Calculated properties

HSE06 on r2SCAN geometries gives an O atom (bonded to 1 In and 2 Ga; to 2 In and 2 Ga without the defect; 3.73 Å from the defect) at an O vacancy holding one H (charge -1; as H on metal; the missing O was bonded to 1 In and 2 Ga; nearest metals In at 1.9 Å, Ga at 2.0 Å, Ga at 2.8 Å, Ga at 3.5 Å and Ga at 3.6 Å) in amorphous InGaO_x (In/Ga = 1/5) (remark: such values missed their lab check; a learned potential made the glass; it may ionize in a larger cell; metals trap two of the electrons, and in HSE06 such forms are almost never as stable as charge +1; the sign means little, as η is near 1) a ¹⁷O quadrupolar coupling constant C_Q of 3.99 MHz.
hybrid DFT (HSE06) predicts that F on O's site in amorphous In-Ga-Zn oxide (In:Ga:Zn = 1:3:2) (at an O site originally bonded to Ga at 1.84 Å, Ga at 1.85 Å, Zn at 1.99 Å) (remark: a learned potential made the glass; not checked against measurements; one site in one model; one of its charges may have a lower form; the ion has left its site, so it's more like an interstitial near a neutral vacancy; it settled at another place or with other bonds) has an E$_c$ − ε(−/+) of -0.41 eV.